Formula; Case; Functional; Minimum N-Hf distance between adsorbate N and surface Hf [Å]; min. d(H···O), H-bond with the adsorbed molecule's N-H as the donor [Å]; Largest change in N-H bond length on adsorption [Å]
NH₃ adsorbate on a bare m-HfO₂(1̄11) slab; adsorbed without dissociation, 0.76/nm²; r2SCAN+rVV10; 2.35; 2.21; 0.012